Calculated properties

Ba2SiP4 (space group I-42d) / diffusion Monte Carlo on cohesion (with LDA's fixed nodes) / cohesive energy by diffusion Monte Carlo: 4.05 eV per atom
NbCuSiSb (space group Pmmn) / r²SCAN+rVV10 / energy of formation: -0.35 eV per atom